Computed values

[LAK on r2SCAN geometries] amorphous InGaZnO4, O atom (bonded to 2 Ga and 2 Zn; 3.88 Å from the defect) at an O vacancy holding two H (charge 0; as two H on metals; the missing O was bonded to 3 In and 1 Ga; nearest metals Ga at 1.7 Å, In at 2.1 Å, In at 2.3 Å, In at 2.6 Å and Zn at 3.4 Å) (remark: such values missed their lab check; a learned potential made the glass; the sign means little, as η is near 1): NQCC C_Q for ¹⁷O = 2.73 MHz